Computed values

| compound | system | functional | remark | ionization energy [eV] |
|---|---|---|---|---|
| antimony selenide | 2D slab | revPBE+D3(BJ) | - | 5.30 |
| molybdenum ditelluride | 2D slab, double layer, interlayer rotation 180°, Te at the Mo top site | LDA | - | 5.01 |
| zirconium disulfide | 2D slab, parallel bilayer, S-on-S stacking | HSE06 | - | 7.04 |
| Bi₂Se₂Te | 2D slab, double layer, interlayer rotation 180°, Se at the Te top site | LDA | - | 5.71 |
| ordered In₀.₅Ga₀.₅Se | 2D slab, bilayer, one layer rotated by 180°, Se directly above Se | PBE+D3(BJ) | doubtful | 5.84 |
| SnSiCS | 2D slab, parallel bilayer, Sn-on-S stacking | PBE+D3(BJ) | doubtful | 3.57 |
| Zn₂PBr | 2D slab, parallel bilayer, Br-on-Zn stacking | r²SCAN | - | 4.25 |
| InSbSeTe₂ | 2D slab, double layer, interlayer rotation 180°, Te at the Se top site | LDA | doubtful | 5.53 |
| boron nitride | 2D slab, parallel bilayer, N-on-N stacking | r2SCAN+rVV10 | - | 5.88 |
| PtSSe | 2D slab, parallel bilayer, Se-on-Se stacking | PBE | doubtful | 5.74 |
| magnesium chloride | 2D slab, parallel bilayer, Cl-on-Mg stacking | PBE+D4 | - | 8.20 |
| gallium(II) sulfide | 2D slab, bilayer, one layer rotated by 180°, S directly above S | MS2 | - | 6.28 |
| GaSe | sheet, two layers, parallel, Se over Ga | rev-vdW-DF2 | - | 5.67 |
| Sb₂SSeTe | 2D slab, parallel bilayer, Te-on-S stacking | PBE+D3(BJ) | doubtful | 5.77 |
| titanium disulfide | 2D slab, bilayer, one layer rotated by 180°, S directly above S | vdW-DF2 | - | 6.16 |
| SnSb₂Te₄ | 2D slab, bilayer, one layer rotated by 180°, Te directly above Te | LDA | - | 5.10 |
| GeBi₂Te₄ | 2D slab | rev-vdW-DF2 | - | 5.37 |
| indium monotelluride | 2D slab, parallel bilayer, Te-on-Te stacking | PBE+D3(BJ) | - | 5.19 |
| indium monosulfide | 2D slab, parallel bilayer, S-on-In stacking | PBE+D3(BJ) | - | 6.09 |
| cadmium bromide | 2D slab, 2L, θ = 0°, Br aligned over a deeper Br atom | PBE+D3(BJ) | - | 7.19 |
| bismuth selenide | 2D slab, double layer, interlayer rotation 180°, Se at the Bi top site | PBE+D3(BJ) | - | 5.57 |
| molybdenum disulfide | 2D slab, parallel-stacked bilayer with S in the hollow position | PBE | doubtful | 5.34 |
| WSTe | sheet, two layers, parallel, S over W | PBE | doubtful | 3.12 |
| hafnium diselenide | 2D slab, bilayer, one layer rotated by 180°, Se at the hollow site | HSEsol | - | 6.68 |